At the DFT-LDA level, MoReS₄ [R3m, #160] (remark: doubtful: the average over energy may be far from the value at the Fermi level itself, and can even change the other way) shows a N(E) within ~0.2 eV of EF of 0.674 states/eV per atom.

According to DFT (PBE), Al₅Zn₂ [C2/m, #12] (+3% biaxial strain in the (001) plane, other dimensions held) has a N(E) within ~0.2 eV of EF of 0.389 states/eV per atom and an average in-plane stress (tensile positive) of 4.281 GPa.

At the DFT-LDA level, 1T-Se₂Ti [P3̄m1, #164] (-0.8% biaxial strain in the (0001) plane) shows a N(E) within ~0.2 eV of EF of 0.331 states/eV per atom, a ⟨vF⟩ of 4.417 10⁵ m/s, a total energy per atom referenced to zero strain of 1.210 meV/atom and an average in-plane stress (tensile positive) of -1.185 GPa.

At the DFT (PBE) level, NbSiC2 [P3m1] shows a N(E) within ~0.2 eV of EF of 0.393 states/eV per atom.

At the LDA (VWN) level, CdI2-type GeSe₂ (on the lattice of SnSe2) (remark: doubtful) shows a N(E) within ~0.2 eV of EF of 0.366 states/eV per atom.

According to r2SCAN meta-GGA, cubic perovskite BaNbO3 [Pm-3m] has a N(E) within ~0.2 eV of EF of 0.248 states/eV per atom.

At the DFT-LDA level, Cu₂SSnTe₃Zn [P1, #1] (remark: doubtful) shows a N(E) within ~0.2 eV of EF of 0.053 states/eV per atom.

According to DFT (PBEsol), NiCu2Sn [P-6m2] (on the lattice of AgCu2Sn) has a N(E) within ~0.2 eV of EF of 0.666 states/eV per atom and a ⟨vF⟩ of 5.157 10⁵ m/s.

According to DFT (PBEsol), alpha-BMo (+3% biaxial strain in the (100) plane) has a N(E) within ~0.2 eV of EF of 0.371 states/eV per atom, a total energy per atom referenced to zero strain of 34.59 meV/atom and an average in-plane stress (tensile positive) of 17.31 GPa.

At the DFT (PBEsol) level, SnC [Fm-3m] shows a N(E) within ~0.2 eV of EF of 0.420 states/eV per atom, a ⟨vF⟩ of 6.662 10⁵ m/s, a VRH shear modulus G of 105.8 GPa, an aggregate Young's modulus Y (VRH) of 256.6 GPa, a C11 of 266.6 GPa and a C12 of 89.88 GPa.

According to DFT (PBE), Pr3AlC [Pm-3m] has a N(E) within ~0.2 eV of EF of 4.045 states/eV per atom, a spin polarization around the Fermi energy of 83.46 % and a highest spin moment of any atom of 1.848 μ_B.

At the vdW-DF-C09 level, FeTe₂Zr₆ [P6̄2m, #189] (+3% biaxial strain in the (0001) plane) shows a N(E) within ~0.2 eV of EF of 0.733 states/eV per atom.

In the lab, CoPt (CuAuI type, P4/mmm) shows an ordered moment of 1.6 μB (for Co, atomically ordered). At the WC level, CoPt [Pm3̄m, #221] shows a N(E) within ~0.2 eV of EF of 1.688 states/eV per atom, a spin polarization around the Fermi energy of -79.97 % and a highest spin moment of any atom of 1.885 μ_B.

According to DFT (PBE), a sheet of NbTe₄W (+3% uniaxial strain in its plane, at right angles to a shortest lattice vector, other dimensions held) has a N(E) within ~0.2 eV of EF of 0.695 states/eV per atom, a total energy per atom referenced to zero strain of 7.713 meV/atom and an in-plane uniaxial stress (+ tensile, − compressive) of 2.070 N/m.

According to DFT (PBE), Co₂NiSi₆ [Immm, #71] has a N(E) within ~0.2 eV of EF of 0.245 states/eV per atom.

At the DFT (PBEsol) level, CoNiSi₂ [Pmn2₁, #31] shows a N(E) within ~0.2 eV of EF of 0.314 states/eV per atom.

According to LAK, C₄Hf₂WZr [C2/m, #12] (-1.5% biaxial strain in the (100) plane) has a N(E) within ~0.2 eV of EF of 0.268 states/eV per atom.

At the GFN1-xTB (tight binding) level, Ge₇Si₂Sn [R3m, #160] (+1% biaxial strain in the (0001) plane) shows a N(E) within ~0.2 eV of EF of 0.049 states/eV per atom.

According to LAK, PdNiSi4 [R-3m] (at 2.5 GPa) has a N(E) within ~0.2 eV of EF of 0.306 states/eV per atom.

At the DFT (PBE) level, HfN₂Zr [P6̄m2, #187] (on the lattice of HfTiN2) shows a N(E) within ~0.2 eV of EF of 0.243 states/eV per atom and a ⟨vF⟩ of 6.642 10⁵ m/s.

According to r2SCAN meta-GGA, Al₂CoRu [Fm3̄m, #225] has a N(E) within ~0.2 eV of EF of 0.419 states/eV per atom and a ⟨vF⟩ of 5.680 10⁵ m/s.

According to r2SCAN meta-GGA, BaTe₃Ti [P6₃/mmc, #194] (-1% biaxial strain in the (0001) plane) has a N(E) within ~0.2 eV of EF of 0.398 states/eV per atom, a total energy per atom referenced to zero strain of 1.512 meV/atom and an average in-plane stress (tensile positive) of -0.733 GPa.

According to WC, Ag [Fm-3m] (remark: doubtful) has a N(E) within ~0.2 eV of EF of 0.257 states/eV per atom.

According to DFT-LDA, NbReS₂Se₂ [P3m1, #156] has a N(E) within ~0.2 eV of EF of 0.766 states/eV per atom and a highest spin moment of any atom of 0.000 μ_B.

According to r2SCAN meta-GGA, Au₅Ba [P6/mmm, #191] (+4.5% uniaxial strain along [1-100], other dimensions held) (remark: doubtful: the k-mesh, or the interpolation on it, may be too coarse) has a N(E) within ~0.2 eV of EF of 0.445 states/eV per atom.

At the r2SCAN meta-GGA level, Hg₂La [P6/mmm, #191] shows a N(E) within ~0.2 eV of EF of 0.714 states/eV per atom and a ⟨vF⟩ of 5.240 10⁵ m/s.

According to DFT (PBEsol), N₅Nb₃Zr₂ [R3̄m, #166] has a N(E) within ~0.2 eV of EF of 0.420 states/eV per atom.

At the DFT (PBE) level, Al₃Pt [P2/m, #10] shows a N(E) within ~0.2 eV of EF of 0.281 states/eV per atom and a ⟨vF⟩ of 6.475 10⁵ m/s.

According to r2SCAN meta-GGA, Cr₃N₂Ti [Imm2, #44] has a N(E) within ~0.2 eV of EF of 0.598 states/eV per atom.

According to DFT-LDA, CoI2 [P-3m1] (at 2 GPa) has a N(E) within ~0.2 eV of EF of 0.784 states/eV per atom, a ⟨vF⟩ of 2.718 10⁵ m/s, a spin polarization around the Fermi energy of 84.70 % and a highest spin moment of any atom of 0.843 μ_B.

At the DFT (PBEsol) level, AgMg [Pm3̄m, #221] shows a N(E) within ~0.2 eV of EF of 0.266 states/eV per atom and a ⟨vF⟩ of 13.36 10⁵ m/s.

According to DFT (PBEsol), HfSe₄Sn [Cmmm, #65] has a N(E) within ~0.2 eV of EF of 0.219 states/eV per atom.